DFT results

| Compound | Symmetry | Functional | Remark | Formation energy from the elements [eV per atom] |
|---|---|---|---|---|
| AlBN2 | No. 160 | RPBE | doubtful: it includes the strain energy of another functional's geometry | -0.8 |
| O6SnSr2Ti | No. 25 | r²SCAN | doubtful: it includes the strain energy of another functional's geometry | -3.0 |
| In3GaS6 | R3 | DFT-LDA | doubtful: it includes the strain energy of another functional's geometry | -0.7 |
| C2Ge2Si3Zr | No. 156 | GGA-PBE | doubtful: it includes the strain energy of another functional's geometry | 0.1 |
| La2O6ScY | No. 164 | GGA-PBEsol | - | -3.3 |
| Cs2Li3MnO4 | No. 72 | PBE+U | - | -1.9 |
| CdSn2Sr | No. 38 | GGA-PBE | - | -0.3 |
| ordered MgSn0.5Ge0.5O3 | No. 146 | DFT-LDA | - | -2.5 |